DFT results

Formula & Symmetry & System & Theory & Remark & E_f [eV] \\
\hline
alpha-lithium aluminate & R-3m & point defect V_{Li}⁰, 64-atom simulation cell, with respect to the elemental phases & RPBE & doubtful: it includes the strain energy of another functional's geometry & 4.64 \\